DFT results

[r²SCAN+D3(BJ)] BaThBr6 (Pmma), Sc-on-Th substitution, substitution level 1/4: energy of substitution = 3.84 eV
[PBE+rVV10L] ordered Sn0.25Ge0.375Si0.375 (P3m1), As-on-Ge substitution (site 3 of 3), substitution level 1/12 (remark: doubtful: it includes the strain energy of another functional's geometry): energy of substitution = -0.09 eV
[GGA-PBEsol] YOI, F-on-O substitution in a sheet, substitution level 1/8: energy of substitution = 1.80 eV
[PET-OMAD-S (machine-learned potential)] Si4C3Ge (Amm2), Sn substituting for Ge, 1 in 4: energy of substitution = 2.24 eV
[GGA-PBE] Ge2N2O (Cm), P-on-O substitution, substitution level 1/6 (remark: doubtful: it includes the strain energy of another functional's geometry): energy of substitution = 4.27 eV
[MACE-MPA-0 (machine-learned potential)] Nb2SC MAX phase, N-on-C substitution, substitution level 1/8: energy of substitution = -0.78 eV
[SevenNet-l3i5 (machine-learned potential)] rhombohedral Sb (R-3m), Si substituting for Sb, 1 in 32: energy of substitution = 0.94 eV
[AM05] SrPtAs (P63/mmc), Pb-on-As substitution, substitution level 1/8 (remark: doubtful: it includes the strain energy of another functional's geometry): energy of substitution = 1.75 eV